Simulation summary

Calculations on the copper cobalt phosphide CuCoP [F-43m, cubic] with PBEsol+DMFT yield a computed bandgap energy of 0.00 eV.
With HISS, we obtain for the ruthenium platinum oxide RuPtO4 [Cmmm, orthorhombic] (biaxial ε_∥ = -2.4%, (001) plane) (remark: doubtful: the run may have ended in a false, metastable or unconverged electronic or spin state; without LO-TO splitting) a highest-frequency Γ mode without LO–TO splitting of 890 cm^-1.
Calculations on NbW intermetallic [Cmme, orthorhombic] with r²SCAN+D3(BJ) yield an E_f of -0.04 eV per atom.
Calculations on BaBi2B2O7 [R32, rhombohedral] with PBEsol yield a directionally averaged hole effective mass (harmonic mean) of 1.282 mₑ.
Calculations on W4SiC2P [P-6m2, hexagonal] (with the lattice vectors of Nb4SiC2P) with HSE06 yield a computed bandgap energy of 0.00 eV.
Calculations on ZrSnS2Te2 [P3m1, trigonal] (uniaxial [11-20] strain of +1.5%) with rVV10 (remark: without LO-TO splitting) yield a highest-frequency Γ mode without LO–TO splitting of 280 cm^-1.
Calculations on the silver scandium telluride AgScTe2 [P-4m2, tetragonal] with PET-OMat-S (machine-learned potential) yield an E_f of -0.67 eV per atom.
Calculations on BeMg3Te3S [Cm, monoclinic] with PBEsol yield a V/N of 27.3 Å^3/atom.
Calculations on Sc4NSe3 [Cmmm, orthorhombic] with HSE06 yield a V/N of 17.9 Å^3/atom.
Calculations on MnN [P-62m] with TPSS yield a net magnetization of 1.15 μB per atom.
With HSE06+D3, we obtain for HfZrS2Se2 [Cm, monoclinic] (uniaxial [010] strain of +3%) a lowest optical-branch frequency at the BZ center (negative for an imaginary mode) of 61.64 cm^-1.
Calculations on K2Al2SeS3 [P1, triclinic] with LDA (remark: doubtful: it includes the strain energy of another functional's geometry) yield an E_f of -1.27 eV per atom.
Calculations on SnGe2Pb2 [Cm, monoclinic] with PBEsol yield a DOS within ~0.2 eV of E_F of 0.175 states/eV per atom.
Calculations on CaAg2Sn [P4/mmm] with HSE06 yield an elastic modulus C33 of 75.13 GPa, an elastic modulus C44 of 24.63 GPa, a polycrystalline Poisson's ratio ν (Hill average) of 0.308, a polycrystalline longitudinal sound velocity of 3.507 km s⁻¹, a polycrystalline transverse sound velocity of 1.847 km s⁻¹ and an elastic Debye temperature θ_D of 217.0 K.
With PET-OMAD-S (machine-learned potential), we obtain for ScMgAlO4 [R3m] a V/N of 10.8 Å^3/atom.
With r²SCAN, we obtain for HfMoSi2C4 [P3m1, trigonal] a V/N of 12.3 Å^3/atom.